ScMoGaGe3 in C2, (11-1) surface | r2SCAN | surface energy γ: 1.18 J m⁻²
CuZnTiO$_4$ in P4$_1$22 | HSE06 | theoretical minimum direct band gap: 3.65 eV | density ρ: 5.31 g/cm³ | energy above the lowest-energy combination of other phases: 28 meV atom⁻¹
AgMg$_8$Cd$_7$Te$_{16}$ in Pm, (110) surface | r2SCAN | surface energy γ: 0.29 J m⁻²
TaO$_2$F in P3$_1$21 | HSE06 | theoretical minimum direct band gap: 4.85 eV; vs experimental value: TaO2F (Pm-3m): optical gap 4.1 eV (powder, diffuse reflectance)
Ni3SnSb in P-6m2 | r2SCAN | density ρ: 9.05 g/cm³ | energy above the lowest-energy combination of other phases: 60 meV atom⁻¹ | cohesive energy per atom: 4.10 eV/atom | total density of states (TDOS) at E$_F$: 0.48 per eV per atom
Cs$_3$In(O$_2$)$_3$ in R32, (10$\bar{1}$4) surface | r2SCAN | surface energy γ: 0.22 J m⁻²
CaCu4Au3O12 in Im-3 | r2SCAN | V/N: 10.3 Å³/atom
Fe$_2$NiAl$_3$ in Pmmm | r2SCAN | bulk modulus B: 134 GPa
SrPa$_2$O$_6$ in Immm | r2SCAN | density ρ: 8.78 g/cm³ | cohesive energy per atom: 7.34 eV/atom
HfAuIn in P6$_3$mc | r2SCAN | total magnetic moment per atom: 0.00 Bohr magnetons per atom
spinel CdSc$_2$Se$_4$, (111) surface, slab: large | the study of adsorption in HSE06 (starting from r2SCAN's structures) | adsorption energy E$_{ads}$ of CO calculated with the HSE06 hybrid functional: -0.65 eV
VO in C2/m | r2SCAN+U | elastic shear modulus: 109 GPa | Young's modulus of elasticity: 270 GPa